splitting of adsorbed H2 into 2 adsorbed hydrogen atoms on the ruthenium (0001) surface carrying 2.5 cyclopentadienyl groups per square nanometer, 1.59 nm² cell by r2SCAN+rVV10//rev-vdW-DF2 (remark: the same calculation in rev-vdW-DF2 missed its lab check on clean surfaces' barriers; the top lies below the separated reactants or products) → reverse activation barrier from the separately adsorbed products 1.10 eV, energy of the transition state relative to the gas-phase reactant -0.64 eV
HCOOH* + O* → HCOO* + OH* over Mo(110) at an O precoverage of 10.7 per nm², 1.12 nm² cell by RPBE//rev-vdW-DF2 (remark: the layer has a lower arrangement that the search missed) → reverse activation barrier from the separately adsorbed products 0.69 eV, energy of the transition state less that on the clean surface, both relative to the gas 0.95 eV
reaction CuCl* → Cu* + Cl* on Al-terminated θ-CuAl2(001) precovered with 6.8 CH3 per nm², 1.46 nm² cell by rev-vdW-DF2 (remark: this method missed its lab check on clean surfaces' barriers; the surface itself rearranges; the layer rearranges into a higher form than its reference, and a lower one may exist; an adsorbed atom has sunk below the surface; the saddle has no imaginary mode on a rigid slab) → reverse activation barrier from the separately adsorbed products 0.95 eV
Rh(CO)4* dissociation into Rh(CO)3* and CO* on O-precovered Rh(111) (4.0 O/nm²), 1.01 nm² cell by r2SCAN+rVV10//rev-vdW-DF2 (remark: the same calculation in rev-vdW-DF2 missed its lab check on clean surfaces' barriers; the layer rearranges into a higher form than its reference, and a lower one may exist; the search may have missed a lower arrangement of the layer; the slab's lower magnetic state isn't used) → reverse activation barrier from the separately adsorbed products 0.74 eV